Calculated properties

Li2TlAsSe2S2 (Fmm2) by DFT-HSE06 -> average volume per atom 24.3 Å³/atom